First-principles data

Within r2SCAN+rVV10 with HSE06 band edges, B6As(10-11) covered by cubic ZrO2(110), fit 3 is found to have a valence band offset (ZrO2 relative to B6As) of -2.05 eV and a conduction band offset (ZrO2 relative to B6As) of -0.448 eV.